DFT results

crystal & space group & system & functional & remark & γ$_{surf}$ [J/m2] \\
\hline
SrZnGa2Sn & Imm2 & (100) surface, 6.7 Å film & hybrid DFT (HSE06) & doubtful: it includes the strain energy of another functional's geometry & 0.6 \\
Bi$_2$Sn$_2$Au$_3$(110) slab & C2/m & film 12.1 angstroms in thickness & DFT (r2SCAN) & - & 0.6 \\
In$_2$Sc$_6$N(111) slab & Fm$\bar{3}$m & film 5.1 angstroms in thickness & r2SCAN+SOC & doubtful: it includes the strain energy of another functional's geometry & 1.3 \\
Co3Cu & R-3m & (11-20) surface, 6.1 Å film & AM05 & doubtful: it includes the strain energy of another functional's geometry & 2.9 \\
MnFe2Co3 & Cmmm & (010) surface, 12.0 Å film & DFT (PBEsol) & - & 2.6 \\
GaInAsSb(110) slab & P222$_1$ & film 4.3 angstroms in thickness & hybrid DFT (HSE06) & doubtful: it includes the strain energy of another functional's geometry & 0.4 \\
Ga$_2$Co(001) slab & Cmcm & film 22.4 angstroms in thickness & DFT (r2SCAN) & - & 1.5 \\
Cr$_2$SbTe$_6$(11$\bar{2}$0) slab & P$\bar{3}$1m & film 3.5 angstroms in thickness & LDA+SOC & not the ground state; doubtful: it includes the strain energy of another functional's geometry & 0.6 \\
Sc$_3$O(11$\bar{2}$0) slab & P6$_3$22 & film 11.1 angstroms in thickness & HSE12s & doubtful: it includes the strain energy of another functional's geometry & 1.5 \\
ZnNi$_8$Co$_2$(100) slab & C2/m & film 18.2 angstroms in thickness & DFT (r2SCAN) & - & 2.8 \\
TiBi4 & C2/c & (001) surface, 9.0 Å film & PET-MAD-S 1.6 (machine-learned potential) & - & 0.5 \\
Al$_5$CoIr$_4$(110) slab & P4/mmm & film 8.4 angstroms in thickness & DFT (r2SCAN) & doubtful & 2.2 \\
La$_5$As$_4$S(110) slab & I4/mmm & film 9.1 angstroms in thickness & DFT (r2SCAN) & - & 0.6 \\
Pd$_3$Pt$_5$(110) slab & P4/mmm & film 7.8 angstroms in thickness & optB88-vdW & doubtful: it includes the strain energy of another functional's geometry & 2.0 \\
Ti2Se3 & R-3c & (11-20) surface, 12.5 Å film & DFT (r2SCAN) & - & 0.7 \\
Ni$_2$Hf$_2$Mg(100) slab & P4/mbm & film 7.2 angstroms in thickness & rMS-RPBEl & doubtful: it includes the strain energy of another functional's geometry & 1.9 \\
AlNiHf(10$\bar{1}$0) slab & P$\bar{6}$2m & film 17.7 angstroms in thickness & DFT (PBEsol) & - & 2.4 \\
Sn$_3$Sr$_2$O$_8$(110) slab & C2/m & film 16.7 angstroms in thickness & hybrid DFT (HSE06) & - & 1.0 \\
CoIr$_2$Sc$_3$(10$\bar{1}$0) slab & P$\bar{3}$m1 & film 3.9 angstroms in thickness & HISS & doubtful: it includes the strain energy of another functional's geometry & 2.2 \\
GaAlAsSb & Pmm2 & (010) surface, 6.3 Å film & DFT (PBEsol) & - & 0.7 \\
AlIn$_3$Pd$_4$(110) slab & P4/mmm & film 4.4 angstroms in thickness & DFT (PBEsol) & - & 1.1 \\
Pt2In3 & P-3m1 & (0001) surface, 16.6 Å film & PET-OMAD-S (machine-learned potential) & - & 1.0 \\
Sc$_2$Ba$_2$Sb$_2$P(100) slab & I4/mmm & film 7.4 angstroms in thickness & DFT (PBEsol) & - & 0.7 \\
InPt$_3$(0001) slab & P6$_3$/mmc & film 4.6 angstroms in thickness & hybrid DFT (HSE06) & doubtful: it includes the strain energy of another functional's geometry & 1.4 \\
In$_2$Ca(11$\bar{2}$0) slab & P6$_3$/mmc & film 9.7 angstroms in thickness & DFT (PBEsol) & - & 0.9 \\
Ni$_3$Pt(100) slab & I4/mmm & film 9.0 angstroms in thickness & hybrid DFT (HSE06) & doubtful: it includes the strain energy of another functional's geometry & 1.5 \\
Mo$_2$VB$_2$(101) slab & P4/mbm & film 8.2 angstroms in thickness & DFT (r2SCAN) & - & 3.6 \\
Mo$_4$V$_3$(100) slab & I4/mmm & film 4.6 angstroms in thickness & MACE-MPA-0 (machine-learned potential) & - & 3.2 \\
LaPd4Sn2 & P42/mnm & (001) surface, 4.2 Å film & rev-vdW-DF2 & doubtful: it includes the strain energy of another functional's geometry & 1.2 \\
Ga$_2$Mg$_5$Ca(100) slab & Immm & film 10.1 angstroms in thickness & BLYP & doubtful: it includes the strain energy of another functional's geometry & 0.6 \\
Ti$_6$N$_2$O(10$\bar{1}$0) slab & P$\bar{3}$1m & film 8.9 angstroms in thickness & r2SCAN+D3(BJ)-ATM & - & 3.1 \\
MnTiSb(100) slab & P4/nmm & film 6.1 angstroms in thickness & DFT (PBEsol) & doubtful & 1.8 \\